Calculated properties

Q: What does r2SCAN+rVV10 give for rutile TiO2 ((111) film at +1% biaxial strain, space group C2/c) (remark: not checked against measurements; its symmetry isn't settled)?
A: The strain energy referenced to the fully relaxed, stress-free cell is 8.0 meV per formula unit and the average biaxial stress (+ tensile, − compressive) is 3.8 GPa.

Q: What does DFT-PBEsol give for perovskite CaHfO3 ((001) film at -2% biaxial strain, space group P21/m) (remark: not checked against measurements)?
A: The strain energy referenced to the fully relaxed, stress-free cell is 54.4 meV per formula unit and the average biaxial stress (+ tensile, − compressive) is -7.1 GPa.

Task: estimate the DFT-PBEsol result for perovskite-type SrTiO₃ (P1 phase, (111) film, biaxial strain of -1%) (remark: not checked against measurements; its symmetry isn't settled).
Answer: strain energy referenced to the fully relaxed, stress-free cell 10.9 meV per formula unit and average biaxial stress (+ tensile, − compressive) -3.3 GPa

Q: What does DFT-PBEsol give for perovskite-type KNbO₃ (film orientation: (001), biaxial strain: 0%, SG: R3m) (remark: not checked against measurements)?
A: The strain energy referenced to the fully relaxed, stress-free cell is 0.0 meV per formula unit and the average biaxial stress (+ tensile, − compressive) is 0.0 GPa.